Calculated properties

When one impact of a neutral 5 eV H atom on single layer of WSe2 (incident along the normal, aimed at a point 0.1 Å from the highest W atom, on a line that passes 1.84 Å from Se at the top and 1.87 Å from Se at the top, slab at 0 K, at the moment of the greatest force on the projectile) is calculated with HSE06 on r2SCAN geometries (remark: not checked against measurements; one trajectory, not a mean), the potential energy (relative to the slab at rest and the projectile far away) is 5.00 eV.

When Ge on Al's site next to Hf on Al's site in wurtzite AlN (P63mc) (charge +1, spin 1/2, about C1 symmetry) is calculated with PBEsol on HSE06 geometries (remark: this charge is never the stable one), the net spin on all the Al atoms is 0.17 electrons, the net spin on all the Ge atoms is 0.21 electrons, the net spin on all the Hf atoms is 0.17 electrons and the net spin on all the N atoms is 0.45 electrons.

We ran r2SCAN molecular dynamics on one impact of a neutral 25 eV Ar atom on Cl-terminated Ge(100)-(2×1) (one Cl per dimer atom) (normal-incidence trajectory, lateral offset 0.71 Å from Ge (2.6 Å below top) and 1.29 Å from Ge (4.0 Å below top), T = 0 K, depths from the top host atom (positive into the slab)) (remark: one trajectory, not a mean) and found that its kinetic energy of the slab (at 37.6 fs) is 0.82 eV, its kinetic energy of the slab (at 43.7 fs) is 0.89 eV, its kinetic energy of the slab (at 61.6 fs) is 5.22 eV, its kinetic energy of the slab (at 120.4 fs) is 11.17 eV, its kinetic energy of the slab (at 174.4 fs) is 5.68 eV and its kinetic energy of the slab (at 228.4 fs) is 3.81 eV.

We ran r2SCAN on HSE06 geometries on a defect pair of C at the O position and Lu at the Hf position (C_O–Lu_Hf) in monoclinic HfO2 (P2_1/c, no. 14) (charge 0, spin 1/2, on the O site with 3 Hf at a mean 2.08 Å, about C1 symmetry, nucleus: C with 1 O at 1.47 Å and 2 Hf at 2.14 to 2.22 Å, part of the defect and with the most spin) (remark: in a test radical the isotropic part was over 25% off the all-electron value) and found that its isotropic ¹³C hyperfine coupling a is 153 MHz and its axial ¹³C hyperfine coupling b (A∥ = a + 2b) is 66.6 MHz.